Calculated properties

Formula	Space group	Case	Method	Remark	Result
intermetallic URe2	P6_3/mmc	uniaxial strain ε = +3% along [0001]	rMS-RPBEl	-	mean density of states in a window of roughly ±0.4 eV centred on E_F 1.712 states/eV per atom
tantalum niobium arsenide TaNb5As6	Amm2	-	BLYP	-	mean density of states in a window of roughly ±0.4 eV centred on E_F 0.339 states/eV per atom
Au6Si2O7	C2/m	-	r²SCAN	-	mean density of states in a window of roughly ±0.4 eV centred on E_F 0.110 states/eV per atom
tantalum niobium tungsten carbide TaNb2WC4	R-3m	R-3m site ordering, fraction of unlike pairs = 20%	r²SCAN	-	mean density of states in a window of roughly ±0.4 eV centred on E_F 0.363 states/eV per atom; total energy with respect to the R3m configuration with 20% unlike-atom pairs 2.434 meV atom⁻¹
intermetallic Au7Ag2In2	Immm	-	SCAN+rVV10	-	mean density of states in a window of roughly ±0.4 eV centred on E_F 0.298 states/eV per atom
intermetallic TaMnIr2	Pmmm	+1.5% biaxial (001) strain at constant perpendicular cell length	r²SCAN	not the ground state	mean density of states in a window of roughly ±0.4 eV centred on E_F 0.612 states/eV per atom; spin polarization around the Fermi energy 5.07 %; maximum local spin moment 3.264 μB
strontium ruthenium oxide SrRuO3	Pnma	strained +2.25% in shear between [010] and [100]	r²SCAN	-	mean density of states in a window of roughly ±0.4 eV centred on E_F 0.822 states/eV per atom
bismuth sulfide BiS	C2/m	at a pressure of 3 GPa	rev-vdW-DF2	-	mean density of states in a window of roughly ±0.4 eV centred on E_F 0.384 states/eV per atom
intermetallic Zr4NiIn	P4/mcc	at a pressure of 6 GPa	GGA-PBEsol	-	mean density of states in a window of roughly ±0.4 eV centred on E_F 1.270 states/eV per atom
Ca2IrO4	Cmce	at 8 GPa	BLYP	-	mean density of states in a window of roughly ±0.4 eV centred on E_F 0.486 states/eV per atom
lutetium bromide Lu2Br5	P2_1/m	uniaxial strain ε = +1.5% along [010]	r2SCAN+D3(BJ)	doubtful: the average over energy may be far from the value at the Fermi level itself, and can even change the other way	mean density of states in a window of roughly ±0.4 eV centred on E_F 0.366 states/eV per atom
TiZr3S4Se4	P3m1	at a pressure of 1 GPa	BEEF-vdW	-	mean density of states in a window of roughly ±0.4 eV centred on E_F 0.261 states/eV per atom